{"formula": "Mo6TiPt", "sg": "Pm-3", "xc": "PBEsol", "ΔEf [eV atom⁻¹]": -0.12}
{"formula": "CaRuO2S", "sg": "P4/mmm", "xc": "MACE-MPA-0 (machine-learned potential)", "ΔEf [eV atom⁻¹]": -1.33}
{"formula": "Al3P2As", "sg": "P3m1, #156", "xc": "PBE", "ΔEf [eV atom⁻¹]": -0.58}
{"formula": "Sr2ScTaO6", "sg": "C2/m, #12", "xc": "PBE", "ΔEf [eV atom⁻¹]": -3.22}
{"formula": "cubic CaF2", "xc": "PBE", "ΔEf [eV atom⁻¹]": -3.93, "experiment": "formation enthalpy = -291.5 kcal/mol, or -4.214 eV/atom (fluorite)"}
{"formula": "Cs4Cu3NiF12", "sg": "Im-3m, #229", "xc": "PBE+U", "ΔEf [eV atom⁻¹]": -2.34}
{"formula": "ZrTiGe2Se8", "sg": "Immm", "xc": "SCAN", "remark": "doubtful: it includes the strain energy of another functional's geometry", "ΔEf [eV atom⁻¹]": -0.57}
{"formula": "MgZnSnSiO6", "sg": "R3, #146", "xc": "MACE-MPA-0 (machine-learned potential)", "ΔEf [eV atom⁻¹]": -2.22}
{"formula": "ScAlO3", "sg": "C2/m", "xc": "PBE", "remark": "doubtful: it includes the strain energy of another functional's geometry", "ΔEf [eV atom⁻¹]": -3.23}
{"formula": "YPd2Si2", "sg": "I4/mmm", "xc": "PBE", "remark": "doubtful: it includes the strain energy of another functional's geometry", "ΔEf [eV atom⁻¹]": -0.93}
{"formula": "WMoSe4", "sg": "P-6m2, #187", "xc": "r2SCAN", "remark": "doubtful: it includes the strain energy of another functional's geometry", "ΔEf [eV atom⁻¹]": -0.68}
{"formula": "BaPbGe2O6", "sg": "P4/mmm, #123", "xc": "PBE", "ΔEf [eV atom⁻¹]": -1.68}
{"formula": "Pb5S3Se2", "sg": "R-3m, #166", "xc": "WC", "remark": "doubtful: it includes the strain energy of another functional's geometry", "ΔEf [eV atom⁻¹]": -0.55}
{"formula": "Tm2NiIn8", "sg": "P4/mmm, #123", "xc": "PBE", "ΔEf [eV atom⁻¹]": -0.30}
{"formula": "GeSb", "sg": "P4/mmm", "xc": "LDA", "ΔEf [eV atom⁻¹]": 0.20}
{"formula": "Ba3Al2TiO8", "sg": "Cm", "xc": "rSCAN", "remark": "doubtful: it includes the strain energy of another functional's geometry", "ΔEf [eV atom⁻¹]": -3.02}
{"formula": "Al2PAs", "sg": "F-43m, #216", "xc": "PBE", "remark": "doubtful: it includes the strain energy of another functional's geometry", "ΔEf [eV atom⁻¹]": -0.56}
{"formula": "W3GeSi5", "sg": "Cm, #8", "xc": "PBE", "ΔEf [eV atom⁻¹]": -0.25}
{"formula": "TaNbN2", "sg": "Cm, #8", "xc": "r2SCAN", "remark": "doubtful", "ΔEf [eV atom⁻¹]": -1.33}
{"formula": "WS3", "sg": "P6/mmm", "xc": "PET-MAD-S 1.6 (machine-learned potential)", "ΔEf [eV atom⁻¹]": -0.16}
{"formula": "MnFe3P4O16", "sg": "Pm, #6", "xc": "PBE+U", "ΔEf [eV atom⁻¹]": -2.36}
{"formula": "CoRu", "sg": "Pm-3m", "xc": "PBEsol", "ΔEf [eV atom⁻¹]": 0.35}
{"formula": "LaLuSi2O7", "sg": "C2, #5", "xc": "revPBE", "remark": "doubtful: it includes the strain energy of another functional's geometry", "ΔEf [eV atom⁻¹]": -3.05}
{"formula": "TaCu", "sg": "P-6m2, #187", "xc": "PET-OMat-S (machine-learned potential)", "ΔEf [eV atom⁻¹]": 0.25}